First-principles data

PW91 predicts that PbSi₃Ge₂Sn₂ (Fmm2) (remark: doubtful: it includes the strain energy of another functional's geometry) has a ΔE_mix vs. Pmm2 Si₂GeSn and Pmm2 Pb₂GeSn of 53.99 meV/atom.